{"formula": "SrPt2Hg3", "sg": "P6/mmm", "case": "strained +3.38% in shear between [0001] and [11-20]", "xc": "MACE-MPA-0 (machine-learned potential)", "remark": "without LO-TO splitting", "highest zone-center phonon frequency [cm-1]": 149}